Calculations on the (101) surface of tetragonal (P42/nmc) Hf0.5Zr0.5O2 (indexed on the primitive cell, with water at a chemical potential of -1.0 eV from a free molecule's energy at 0 K, lowest termination found) with r2SCAN+rVV10 (remark: not checked against measurements) yield a water coverage of 6.7 H2O per nm².